With PBEsol, we obtain for Pd2Ni6GeSi3 (space group Pm) an average nearest-neighbor distance at the 13-coordinate Pd site of 2.651 Å.